Computed values

[rev-vdW-DF2] Ni 4-mer on clean Si(100) reconstructed p(2×2) with buckled dimers, most stable configuration found, no reaction with the surface (remark: the same calculation in r2SCAN+rVV10 missed its lab check; an atom lies within the surface; the lowest form lies wholly beneath the top layer; rests on an intact structure that is metastable against reacting with the surface; the flat form may be barely stable, or a saddle; the flat form isn't level): energy per atom relative to the bulk metal = 0.01 eV
[DFT (PBEsol)] 5-atom Re nucleus on a substrate-free MoS2 monolayer with one S vacancy for every 16 top S sites, most stable configuration found, no reaction with the surface (remark: the same calculation in r2SCAN+rVV10 missed its lab check; rests on an intact structure that is metastable against reacting with the surface): energy per atom relative to the bulk metal = 2.70 eV, binding energy per atom against free atoms (positive if bound) = 6.09 eV
[r²SCAN+rVV10] Pd 2-atom cluster supported on TiN(111) with a complete O layer occupying the next layer of N sites, most stable configuration found, no reaction with the surface (remark: this method missed its lab check; this method wrongly makes the bulk metal magnetic; an idealized termination): energy per atom relative to the bulk metal = 2.48 eV